Computed values

DFT (PBE) gives SnGe2Si5 [R3m] an a-axis length of 4.017 Å and a c of 39.46 Å.